First-principles data

crystal & symmetry & system & functional & IP [eV] \\
\hline
orthorhombic Na$_3$Sr$_2$TaO$_6$ & #70 & (103) surface plane & r2SCAN & 4.05 \\
monoclinic zinc oxysulphate & #11 & (101) surface plane & r2SCAN & 7.79 \\
tetragonal Cd$_4$O$_3$Se & #121 & (102) surface plane & r2SCAN & 5.85 \\
monoclinic Na$_2$Bi$_4$O$_7$ & #15 & (110) surface plane & r2SCAN & 5.26 \\